When Ag_Zn–Va_O in zinc(II) oxide (charge +2, spin 1/2, about Cs symmetry, nucleus: Zn with 4 O at 1.96 to 1.98 Å, 3.52 Å from the atom with the most spin) is calculated with PBEsol on HSE06 geometries (remark: the isotropic part lacks core polarization), the isotropic part of the zinc-67 hyperfine coupling is -3.53 MHz and the Zn-67 anisotropic HFCC A_dip (A∥ = A_iso + 2A_dip) is 1.24 MHz.